DFT results

O on Zr(0001) exposed to 30 L O2 at 400 K was studied in BEEF-vdW (VASP), where its chemisorption energy of the last oxygen atoms added equals -4.60 eV and its average oxygen chemisorption energy equals -5.39 eV.
Within PET-MAD (a learned potential), Si migration along the Si⁰-Si²⁺-O path at the Si(110)/SiO2 interface (model D, entry 40, Si-Si bond length 2.34 Å, Si-O-Si bond angle 140°) is found to have an energy after the jump minus energy before of 0.200 eV and a migration barrier of 0.978 eV.
Within PET-MAD (a learned potential), a Σ9(221) grain boundary in Ir with Cl for its tight atom is found to have a ΔE_seg per defect of -1.60 eV and an excess volume per unit area of 1.15 Å.
Within a tunnelling model on r²SCAN (our DFT code, unrelaxed), the P dopant occupying Si site 6 in the film of an a-Ti0.50(Si,Ge)0.50-on-Si0.5Ge0.5 contact (coordination 4 Ti + 1 Ge + 1 Si, sample 12) is found to have a log10 of the specific contact resistivity in Ω·cm² of -8.87.
Within PET-MAD (a learned potential), O2 on an O-precovered Os monolayer on Rh(111) (3/4 ML O) is found to have an O2 dissociation activation energy E_a of 0.00 eV and an O2 dissociative adsorption energy E_ads of -4.92 eV.
Within LDA (SIESTA, on a learned potential's structure, single-ζ), a Σ5(310) grain boundary in Cu with S for its tight atom is found to have a grain boundary specific resistivity of 0.792 fΩ m².
a Σ3(112) grain boundary in Cu, second form, with C in hole 1 and C in hole 3 was studied in PET-MAD (a learned potential), where its ΔE_seg per defect equals -0.619 eV, its grain boundary energy per unit area equals 0.411 J m⁻² and its excess volume per unit area equals 0.468 Å.
a Σ3 twist (110) grain boundary in Mo with O in hole 1 and O in hole 2 and O for its roomy atom was studied in r²SCAN (our DFT code, relaxing), where its ΔE_seg per defect equals -2.05 eV, its excess volume per unit area equals 1.14 Å and its grain boundary specific resistivity equals 2.446 fΩ m².
Within r²SCAN (VASP, relaxed), S in a void of the film (site 3, with 3 Ti and 2 Si as neighbours) at a contact of amorphous Ti0.62(Si,Ge)0.38 on Si0.5Ge0.5, sample 4 is found to have a segregation energy relative to the bulk of -4.28 eV, an electron Schottky barrier shift Δφ_Bn of 0.0347 eV and a ΔV (doped − undoped) of 0.407 Å3.
Co Σ11(113) GB + H (interstitial, site 1) was studied in r²SCAN, where its ΔE_seg per defect equals -0.102 eV, its grain boundary energy per unit area equals 0.396 J m⁻², its excess volume per unit area equals 0.153 Å and its grain boundary specific resistivity equals 0.4897 fΩ m².
Within PET-MAD (a learned potential, unrelaxed), the C-for-Si substitution in layer 4 of a-Ti0.62(Si,Ge)0.38/Si0.5Ge0.5 interface sample 3 (site 1, NN: 2 Ge + 2 Si) is found to have a segregation energy relative to the bulk of 0.0301 eV.
Within PET-MAD (a learned potential), Ge hopping along C(for Si⁰)-C(for Si¹⁺)-NH(for O) at a Si(110)/SiO2 interface, model A (entry 46: Si-Si 2.36 Å, Si-O-Si 146°) at +1.4% strain is found to have an energy after the jump minus energy before of 1.24 eV and a migration barrier of 1.67 eV.